Computed values

Q: What does r²SCAN give for Au$_{3}$AgPd$_{2}$ (space group P4/mmm, tetragonal)?
A: The absorptive part of the interband relative permittivity at 0.5 eV is 51, the absorptive part of the interband relative permittivity at 0.75 eV is 24, the absorptive part of the interband relative permittivity at 1 eV is 21, the absorptive part of the interband relative permittivity at 1.25 eV is 20, the absorptive part of the interband relative permittivity at 1.5 eV is 19 and the absorptive part of the interband relative permittivity at 2 eV is 14.

Task: estimate the r2SCAN+rVV10 result for C30H24CdN4O8 (space group P-1).
Answer: calculated lowest direct bandgap 2.64 eV

Task: estimate the r2SCAN+U result for PdNiTlF$_{5}$ (space group Imma, orthorhombic).
Answer: distance to the convex hull 13 meV atom⁻¹, calculated density 6.42 g/cm³ and ΔE$_{f}$ with SOC -1.885 eV/atom

Task: estimate the r²SCAN result for Mn2Pd4AlSn (space group R-3m).
Answer: E$_{f}$ -0.62 eV/atom